Calculated properties

Task: estimate the HSE result for a Si atom (bonded to 1 O at 1.61 Å and 2 Si at 2.29 Å; 0.0 Å from the defect's centre; 1.0 Å into the Si from the Si/SiO2 interface at the channel's upper face) at a Si dangling bond (backed by two Si and one O) (charge +1; 1.0 Å into the Si from the Si/SiO2 interface at the channel's upper face) in a stack of Hf0.5Zr0.5O2 on Si(001) with an interfacial SiO2 layer (remark: one small model of the interface).
Answer: IAO atomic charge of silicon in the electronic ground state 0.85 e